First-principles data

We ran PBEsol ΔSCF on r2SCAN+rVV10 geometries on a surface Hf atom (bonded to 4 O and 2 F, and to N of the adsorbate; 3.3 Å below the adsorbate-free surface's top heavy atom) beside intact adsorbed N2H4 on amorphous HfO2 surface with F at an areal density of 6.7 atoms/nm² (at a coverage of 0.84/nm²) (remark: its lab check passed, but had no case like this; one small patch, and a learned potential made the glass; the surface is metastable, as it has a lower form; a bond of the surface opens; less sure for a transition metal in a compound) and found that its core-level Hf 4f7/2 binding-energy shift (relative to the substrate's own line) is 0.68 eV.